{"compound": "hexagonal V₂Au₃Sb₄", "space_group": "P6₃/mmc", "method": "r²SCAN", "field gradient Vzz (Au) [×10²¹ V/m²]": 17.5, "field gradient's asymmetry (Au)": 0.59, "quadrupole coupling size (Au) [MHz]": 231, "highest NQR line (Au) [MHz]": 122}